First-principles data

When Ga₂Sc [P6/mmm, hexagonal] is calculated with DFT (PBEsol), the in-plane ρ_0 × λ (⊥ c) is 16.80 10⁻¹⁶ Ω m² and the ρ_0 × λ (∥ c) is 10.81 10⁻¹⁶ Ω m². We ran DFT (PBEsol) on Ga₂PdSc₃ [P4/mmm, tetragonal] and found that its in-plane ρ_0 × λ (⊥ c) is 18.34 10⁻¹⁶ Ω m², its ρ_0 × λ (∥ c) is 23.53 10⁻¹⁶ Ω m², its polycrystalline Poisson's ratio ν (Hill average) is 0.321, its polycrystalline longitudinal sound velocity is 5.032 km/s, its S-wave velocity of the polycrystalline material is 2.586 km/s and its Debye temperature from elastic constants is 329.5 K. We ran OFR2 on Al (-3.6% uniaxial strain along [111], other dimensions held) and found that its in-plane ρ_0 × λ (⊥ c) is 5.103 10⁻¹⁶ Ω m² and its ρ_0 × λ (∥ c) is 5.714 10⁻¹⁶ Ω m². When Pt₂MgSi [I4/mmm, tetragonal] is calculated with r2SCAN meta-GGA, the in-plane ρ_0 × λ (⊥ c) is 11.41 10⁻¹⁶ Ω m² and the ρ_0 × λ (∥ c) is 6.119 10⁻¹⁶ Ω m². We ran r2SCAN meta-GGA on ZnScSe2 [R-3m] and found that its in-plane ρ_0 × λ (⊥ c) is 26.85 10⁻¹⁶ Ω m² and its ρ_0 × λ (∥ c) is 15.81 10⁻¹⁶ Ω m². We ran r2SCAN meta-GGA on InHf₂C [R3̄m, rhombohedral] and found that its in-plane ρ_0 × λ (⊥ c) is 14.79 10⁻¹⁶ Ω m² and its ρ_0 × λ (∥ c) is 73.24 10⁻¹⁶ Ω m². We ran r2SCAN meta-GGA on WIr2Cu [I4/mmm] and found that its in-plane ρ_0 × λ (⊥ c) is 13.72 10⁻¹⁶ Ω m² and its ρ_0 × λ (∥ c) is 7.097 10⁻¹⁶ Ω m². When Mg2Y3Ag [P4/mmm] is calculated with DFT (PBEsol), the in-plane ρ_0 × λ (⊥ c) is 16.29 10⁻¹⁶ Ω m², the ρ_0 × λ (∥ c) is 20.70 10⁻¹⁶ Ω m², the polycrystalline Poisson's ratio ν (Hill average) is 0.293, the polycrystalline longitudinal sound velocity is 4.246 km/s, the S-wave velocity of the polycrystalline material is 2.298 km/s and the Debye temperature from elastic constants is 260.4 K. When CuO [P4₂/mmc, tetragonal] (-1.2% uniaxial strain along [001]) is calculated with r2SCAN meta-GGA, the in-plane ρ_0 × λ (⊥ c) is 16.02 10⁻¹⁶ Ω m², the ρ_0 × λ (∥ c) is 8.067 10⁻¹⁶ Ω m², the energy difference ΔE with respect to the unstrained lattice is 1.280 meV atom⁻¹ and the axial stress under uniaxial loading (tensile positive) is -3.165 GPa. When MoWY₂ [P4mm, tetragonal] is calculated with r2SCAN meta-GGA, the in-plane ρ_0 × λ (⊥ c) is 10.85 10⁻¹⁶ Ω m² and the ρ_0 × λ (∥ c) is 19.97 10⁻¹⁶ Ω m². We ran DFT (PBEsol) on Cu₄HfY [P4/mmm, tetragonal] and found that its in-plane ρ_0 × λ (⊥ c) is 12.35 10⁻¹⁶ Ω m², its ρ_0 × λ (∥ c) is 55.14 10⁻¹⁶ Ω m² and its polycrystalline Poisson's ratio ν (Hill average) is 0.345. When CuMoTiHf [P4mm, tetragonal] is calculated with r2SCAN meta-GGA, the in-plane ρ_0 × λ (⊥ c) is 8.754 10⁻¹⁶ Ω m² and the ρ_0 × λ (∥ c) is 10.80 10⁻¹⁶ Ω m². We ran r2SCAN meta-GGA on MoIr [P4/mmm] and found that its in-plane ρ_0 × λ (⊥ c) is 7.006 10⁻¹⁶ Ω m² and its ρ_0 × λ (∥ c) is 9.048 10⁻¹⁶ Ω m². When Mo (-3% uniaxial strain along [001]) is calculated with r2SCAN meta-GGA, the in-plane ρ_0 × λ (⊥ c) is 6.186 10⁻¹⁶ Ω m², the ρ_0 × λ (∥ c) is 5.980 10⁻¹⁶ Ω m², the energy difference ΔE with respect to the unstrained lattice is 19.21 meV atom⁻¹ and the axial stress under uniaxial loading (tensile positive) is -13.12 GPa. We ran DFT (PBEsol) on V2Pd [P4/nmm] and found that its in-plane ρ_0 × λ (⊥ c) is 7.060 10⁻¹⁶ Ω m², its ρ_0 × λ (∥ c) is 20.95 10⁻¹⁶ Ω m², its polycrystalline Poisson's ratio ν (Hill average) is 0.370, its polycrystalline longitudinal sound velocity is 5.692 km/s, its S-wave velocity of the polycrystalline material is 2.583 km/s and its Debye temperature from elastic constants is 364.1 K. We ran DFT (PBEsol) on SnMgZr₄ [I422, tetragonal] and found that its in-plane ρ_0 × λ (⊥ c) is 24.91 10⁻¹⁶ Ω m², its ρ_0 × λ (∥ c) is 13.89 10⁻¹⁶ Ω m², its polycrystalline Poisson's ratio ν (Hill average) is 0.325, its polycrystalline longitudinal sound velocity is 4.802 km/s, its S-wave velocity of the polycrystalline material is 2.448 km/s and its Debye temperature from elastic constants is 291.6 K. When InTi [P4/mmm, tetragonal] is calculated with r²SCAN+SOC, the in-plane ρ_0 × λ (⊥ c) is 10.86 10⁻¹⁶ Ω m² and the ρ_0 × λ (∥ c) is 16.33 10⁻¹⁶ Ω m². We ran DFT (PBEsol) on YGa2Si2 [P-3m1] and found that its in-plane ρ_0 × λ (⊥ c) is 14.85 10⁻¹⁶ Ω m², its polycrystalline Poisson's ratio ν (Hill average) is 0.286, its polycrystalline longitudinal sound velocity is 5.293 km/s, its S-wave velocity of the polycrystalline material is 2.899 km/s and its Debye temperature from elastic constants is 357.0 K. When Ga₂Cu₂YMg [P3̄m1, trigonal] is calculated with DFT (PBEsol), the in-plane ρ_0 × λ (⊥ c) is 9.590 10⁻¹⁶ Ω m², the ρ_0 × λ (∥ c) is 12.45 10⁻¹⁶ Ω m², the polycrystalline Poisson's ratio ν (Hill average) is 0.261, the polycrystalline longitudinal sound velocity is 5.035 km/s, the S-wave velocity of the polycrystalline material is 2.862 km/s and the Debye temperature from elastic constants is 368.4 K. When NiHf₄Si [I422, tetragonal] is calculated with DFT (PBEsol), the in-plane ρ_0 × λ (⊥ c) is 14.94 10⁻¹⁶ Ω m², the ρ_0 × λ (∥ c) is 13.95 10⁻¹⁶ Ω m², the polycrystalline Poisson's ratio ν (Hill average) is 0.380, the polycrystalline longitudinal sound velocity is 3.886 km/s, the S-wave velocity of the polycrystalline material is 1.709 km/s and the Debye temperature from elastic constants is 220.0 K. We ran r2SCAN meta-GGA on Au₂PtY [I4/mmm, tetragonal] and found that its in-plane ρ_0 × λ (⊥ c) is 15.01 10⁻¹⁶ Ω m² and its ρ_0 × λ (∥ c) is 15.67 10⁻¹⁶ Ω m². When Rh₃Sc₂Ge [R3̄m, rhombohedral] is calculated with DFT (PBEsol), the in-plane ρ_0 × λ (⊥ c) is 20.04 10⁻¹⁶ Ω m², the ρ_0 × λ (∥ c) is 5.918 10⁻¹⁶ Ω m², the polycrystalline Poisson's ratio ν (Hill average) is 0.323, the polycrystalline longitudinal sound velocity is 5.701 km/s, the S-wave velocity of the polycrystalline material is 2.917 km/s and the Debye temperature from elastic constants is 387.1 K. When Ga₂AgAu₂Y [P3̄m1, trigonal] is calculated with DFT (PBEsol), the in-plane ρ_0 × λ (⊥ c) is 10.90 10⁻¹⁶ Ω m², the ρ_0 × λ (∥ c) is 11.52 10⁻¹⁶ Ω m², the polycrystalline Poisson's ratio ν (Hill average) is 0.354, the polycrystalline longitudinal sound velocity is 3.721 km/s, the S-wave velocity of the polycrystalline material is 1.770 km/s and the Debye temperature from elastic constants is 224.5 K. We ran DFT (PBEsol) on Ir₂CaSiP [I4mm, tetragonal] and found that its in-plane ρ_0 × λ (⊥ c) is 21.29 10⁻¹⁶ Ω m², its ρ_0 × λ (∥ c) is 15.52 10⁻¹⁶ Ω m², its polycrystalline Poisson's ratio ν (Hill average) is 0.243, its polycrystalline longitudinal sound velocity is 5.452 km/s, its S-wave velocity of the polycrystalline material is 3.176 km/s and its Debye temperature from elastic constants is 417.0 K.